Calculated properties

At the r²SCAN shifted to the HSE06 gap level, LiCuCdF6 (P-31c) shows an energy at which direct absorption first reaches 1 per micrometre of 3.82 eV, a computed absorption onset energy minus bandgap of 0.04 eV, an energy at which direct absorption first reaches 10 per micrometre of 3.90 eV, an α at 589 nm (direct transitions only) of 0.00 per μm and a theoretical maximum power conversion efficiency of a 0.5 μm thick solar cell from direct absorption of 0.2 %.
According to r²SCAN shifted to the HSE06 gap, the strontium neptunium hafnium oxide Sr2NpHfO6 (C2/m) has an energy at which direct absorption first reaches 1 per micrometre of 4.02 eV, a computed absorption onset energy minus bandgap of 0.25 eV, an energy at which direct absorption first reaches 10 per micrometre of 5.37 eV, an α at 589 nm (direct transitions only) of 0.00 per μm and a theoretical maximum power conversion efficiency of a 0.5 μm thick solar cell from direct absorption of 0.1 %.
At the r²SCAN+rVV10 shifted to the HSE06 gap level, C11H21AlO6 (P-1) shows an energy at which direct absorption first reaches 1 per micrometre of 5.13 eV, a computed absorption onset energy minus bandgap of 0.02 eV, an energy at which direct absorption first reaches 10 per micrometre of 7.31 eV, an α at 589 nm (direct transitions only) of 0.00 per μm and a theoretical maximum power conversion efficiency of a 0.5 μm thick solar cell from direct absorption of 0.0 %.
According to r²SCAN+U shifted to the HSE06 gap, the strontium manganese oxide SrMn2O4 (Pbcm) has an energy at which direct absorption first reaches 1 per micrometre of 4.04 eV, a computed absorption onset energy minus bandgap of 0.03 eV, an energy at which direct absorption first reaches 10 per micrometre of 4.20 eV, an α at 589 nm (direct transitions only) of 0.00 per μm and a theoretical maximum power conversion efficiency of a 0.5 μm thick solar cell from direct absorption of 0.0 %.
At the r²SCAN shifted to the HSE06 gap level, the radium palladium fluoride RaPdF4 (Cmc2_1) shows an energy at which direct absorption first reaches 1 per micrometre of 3.75 eV, a computed absorption onset energy minus bandgap of 0.02 eV, an energy at which direct absorption first reaches 10 per micrometre of 4.04 eV, an α at 589 nm (direct transitions only) of 0.00 per μm and a theoretical maximum power conversion efficiency of a 0.5 μm thick solar cell from direct absorption of 0.4 %.
According to r²SCAN+U+rVV10 shifted to the HSE06 gap, the potassium sodium manganese bromide K2NaMnBr5 (Cmc2_1) has an energy at which direct absorption first reaches 1 per micrometre of 4.99 eV, a computed absorption onset energy minus bandgap of 0.22 eV, an energy at which direct absorption first reaches 10 per micrometre of 5.39 eV, an α at 589 nm (direct transitions only) of 0.00 per μm and a theoretical maximum power conversion efficiency of a 0.5 μm thick solar cell from direct absorption of 0.0 %.
According to r²SCAN+rVV10 shifted to the HSE06 gap, C13H9FO3 (P-1) has an energy at which direct absorption first reaches 1 per micrometre of 4.13 eV, a computed absorption onset energy minus bandgap of 0.11 eV, an energy at which direct absorption first reaches 10 per micrometre of 4.15 eV, an α at 589 nm (direct transitions only) of 0.00 per μm and a theoretical maximum power conversion efficiency of a 0.5 μm thick solar cell from direct absorption of 0.0 %.
According to r²SCAN shifted to the HSE06 gap, KGaNpO5 (C2/c) has an energy at which direct absorption first reaches 1 per micrometre of 4.30 eV, a computed absorption onset energy minus bandgap of 0.70 eV, an energy at which direct absorption first reaches 10 per micrometre of 4.49 eV, an α at 589 nm (direct transitions only) of 0.00 per μm and a theoretical maximum power conversion efficiency of a 0.5 μm thick solar cell from direct absorption of 0.0 %.
According to r²SCAN shifted to the HSE06 gap, LiNdGeO4 (Pbcn) (remark: 4f levels left out) has an energy at which direct absorption first reaches 1 per micrometre of 6.19 eV, a computed absorption onset energy minus bandgap of 0.09 eV, an energy at which direct absorption first reaches 10 per micrometre of 6.71 eV, an α at 589 nm (direct transitions only) of 0.00 per μm and a theoretical maximum power conversion efficiency of a 0.5 μm thick solar cell from direct absorption of 0.0 %.
According to r²SCAN shifted to the HSE06 gap + spin-orbit coupling, the rubidium yttrium bismuth oxide Rb2YBiO4 (P2/m) has an energy at which direct absorption first reaches 1 per micrometre of 3.01 eV, a computed absorption onset energy minus bandgap of 0.46 eV, an energy at which direct absorption first reaches 10 per micrometre of 3.69 eV, an α at 589 nm (direct transitions only) of 0.00 per μm and a theoretical maximum power conversion efficiency of a 0.5 μm thick solar cell from direct absorption of 3.6 %.
At the r²SCAN shifted to the HSE06 gap level, vaterite CaCO3 (C2/c) shows an energy at which direct absorption first reaches 1 per micrometre of 7.33 eV, a computed absorption onset energy minus bandgap of 0.26 eV, an energy at which direct absorption first reaches 10 per micrometre of 8.34 eV, an α at 589 nm (direct transitions only) of 0.00 per μm and a theoretical maximum power conversion efficiency of a 0.5 μm thick solar cell from direct absorption of 0.0 %.
At the r²SCAN+rVV10 shifted to the HSE06 gap level, C5H5BBrF4N (C2/c) shows an energy at which direct absorption first reaches 1 per micrometre of 4.92 eV, a computed absorption onset energy minus bandgap of 0.13 eV, an energy at which direct absorption first reaches 10 per micrometre of 5.03 eV, an α at 589 nm (direct transitions only) of 0.00 per μm and a theoretical maximum power conversion efficiency of a 0.5 μm thick solar cell from direct absorption of 0.0 %.
According to r²SCAN shifted to the HSE06 gap + spin-orbit coupling, BaSbO2At (Cmcm) has an energy at which direct absorption first reaches 1 per micrometre of 3.21 eV, a computed absorption onset energy minus bandgap of 0.31 eV, an energy at which direct absorption first reaches 10 per micrometre of 4.03 eV, an α at 589 nm (direct transitions only) of 0.00 per μm and a theoretical maximum power conversion efficiency of a 0.5 μm thick solar cell from direct absorption of 2.5 %.
At the r²SCAN+U+rVV10 shifted to the HSE06 gap level, K2MnBr2Cl2 (Immm) shows an energy at which direct absorption first reaches 1 per micrometre of 5.11 eV, a computed absorption onset energy minus bandgap of 0.45 eV, an energy at which direct absorption first reaches 10 per micrometre of 5.23 eV, an α at 589 nm (direct transitions only) of 0.00 per μm and a theoretical maximum power conversion efficiency of a 0.5 μm thick solar cell from direct absorption of 0.0 %.
According to r²SCAN shifted to the HSE06 gap, K2Zr(NH2)6 (R-3c) has an energy at which direct absorption first reaches 1 per micrometre of 4.82 eV, a computed absorption onset energy minus bandgap of 0.18 eV, an energy at which direct absorption first reaches 10 per micrometre of 5.08 eV, an α at 589 nm (direct transitions only) of 0.00 per μm and a theoretical maximum power conversion efficiency of a 0.5 μm thick solar cell from direct absorption of 0.0 %.
At the r²SCAN shifted to the HSE06 gap level, Na2PtTeO6 (P-31c) shows an energy at which direct absorption first reaches 1 per micrometre of 4.14 eV, a computed absorption onset energy minus bandgap of 0.14 eV, an energy at which direct absorption first reaches 10 per micrometre of 4.43 eV, an α at 589 nm (direct transitions only) of 0.00 per μm and a theoretical maximum power conversion efficiency of a 0.5 μm thick solar cell from direct absorption of 0.0 %.
At the r²SCAN+U+rVV10 shifted to the HSE06 gap level, Mg2NiCl6 (C2/m) shows an energy at which direct absorption first reaches 1 per micrometre of 4.68 eV, a computed absorption onset energy minus bandgap of 0.20 eV, an energy at which direct absorption first reaches 10 per micrometre of 5.13 eV, an α at 589 nm (direct transitions only) of 0.00 per μm and a theoretical maximum power conversion efficiency of a 0.5 μm thick solar cell from direct absorption of 0.0 %.
According to r²SCAN+rVV10 shifted to the HSE06 gap, C7H3O2N2Cl (P-1) has an energy at which direct absorption first reaches 1 per micrometre of 3.78 eV, a computed absorption onset energy minus bandgap of 0.05 eV, an energy at which direct absorption first reaches 10 per micrometre of 4.24 eV, an α at 589 nm (direct transitions only) of 0.00 per μm and a theoretical maximum power conversion efficiency of a 0.5 μm thick solar cell from direct absorption of 0.3 %.
According to r²SCAN shifted to the HSE06 gap, BaSbAsO6 (P312) has an energy at which direct absorption first reaches 1 per micrometre of 5.56 eV, a computed absorption onset energy minus bandgap of 0.57 eV, an energy at which direct absorption first reaches 10 per micrometre of 5.89 eV, an α at 589 nm (direct transitions only) of 0.00 per μm and a theoretical maximum power conversion efficiency of a 0.5 μm thick solar cell from direct absorption of 0.0 %.
At the r²SCAN+rVV10 shifted to the HSE06 gap level, C21H30AuF6Sb (R3) shows an energy at which direct absorption first reaches 1 per micrometre of 4.84 eV, a computed absorption onset energy minus bandgap of 0.15 eV, an energy at which direct absorption first reaches 10 per micrometre of 6.06 eV, an α at 589 nm (direct transitions only) of 0.00 per μm and a theoretical maximum power conversion efficiency of a 0.5 μm thick solar cell from direct absorption of 0.0 %.
According to r²SCAN+rVV10 shifted to the HSE06 gap, ordered Rb2Se0.8S0.2 (I4/m) has an energy at which direct absorption first reaches 1 per micrometre of 3.11 eV, a computed absorption onset energy minus bandgap of 0.35 eV, an energy at which direct absorption first reaches 10 per micrometre of 3.68 eV, an α at 589 nm (direct transitions only) of 0.00 per μm and a theoretical maximum power conversion efficiency of a 0.5 μm thick solar cell from direct absorption of 3.1 %.
At the r²SCAN shifted to the HSE06 gap level, the sodium magnesium fluoride Na2MgF4 (Pbam) shows an energy at which direct absorption first reaches 1 per micrometre of 8.93 eV, a computed absorption onset energy minus bandgap of 0.09 eV, an energy at which direct absorption first reaches 10 per micrometre of 9.35 eV, an α at 589 nm (direct transitions only) of 0.00 per μm and a theoretical maximum power conversion efficiency of a 0.5 μm thick solar cell from direct absorption of 0.0 %.
At the r²SCAN shifted to the HSE06 gap level, the potassium scandium sulfide KScS2 (P6_3/mmc) shows an energy at which direct absorption first reaches 1 per micrometre of 3.70 eV, a computed absorption onset energy minus bandgap of 0.85 eV, an energy at which direct absorption first reaches 10 per micrometre of 3.73 eV, an α at 589 nm (direct transitions only) of 0.00 per μm and a theoretical maximum power conversion efficiency of a 0.5 μm thick solar cell from direct absorption of 0.4 %.
According to r²SCAN+rVV10 shifted to the HSE06 gap, Rb4La3SbS8 (R-3m) has an energy at which direct absorption first reaches 1 per micrometre of 3.01 eV, a computed absorption onset energy minus bandgap of 0.17 eV, an energy at which direct absorption first reaches 10 per micrometre of 3.18 eV, an α at 589 nm (direct transitions only) of 0.00 per μm and a theoretical maximum power conversion efficiency of a 0.5 μm thick solar cell from direct absorption of 4.2 %.